[r2SCAN+rVV10] Ba₂H₂Te [I4/mmm]: formation energy = -1.25 eV per atom